Simulation summary

We ran HSE06 on a boron–tin defect pair (B_{Si}–Sn_{Si}) in α-quartz silicon dioxide (charge 0, spin 1/2, about C1 symmetry, nucleus: O with 1 B at 1.50 Å and 1 Sn at 1.97 Å, with the most spin) (remark: the sign means little, as η is near 1) and found that its ¹⁷O quadrupolar coupling constant CQ is 7.16 MHz and its electric field gradient asymmetry parameter is 0.97.